Computed values

Calculations on Cd4LaLi (Pmma) with MS-B86bl (remark: doubtful: it includes the strain energy of another functional's geometry) yield a formation energy of -0.27 eV/atom.